{"compound": "a-InGaZnO4 (cooling rate 270 K/ps)", "system": "In atom (with a share of the trapped electrons; neighbours O at 2.15, 2.20, 2.20 and 2.24 Å; nearest metal Zn at 2.83 Å; 1.75 Å from the defect) at an O vacancy (charge 0; the missing O was bonded to 1 In and 2 Zn; nearest metals Zn at 1.4 Å, In at 1.7 Å, Zn at 1.8 Å, In at 3.2 Å and Zn at 3.5 Å)", "method": "DFT-r2SCAN", "remark": "a learned potential made the glass; the structure isn't a minimum in HSE06", "change in atomic-sphere s occupancy Δns (same atom, with the defect minus without)": 0.08}